Calculated properties

SrZrPdTe3 (P21/m), Fe substituting for Pd, 1 in 4 / PET-OMat-S (machine-learned potential) / substitution energy 1.36 eV
NbZr3Hf3N7 (No. 8), oxygen substitutional on nitrogen (site 5 of 7), 1-in-21 replacement / LDA (remark: doubtful: it includes the strain energy of another functional's geometry) / substitution energy -0.78 eV
HgZr (No. 123), tantalum substitutional on zirconium, 1-in-16 replacement / r²SCAN / substitution energy 1.23 eV
NiAs-type AlP, titanium substitutional on aluminum, 1-in-18 replacement / r²SCAN / substitution energy -1.36 eV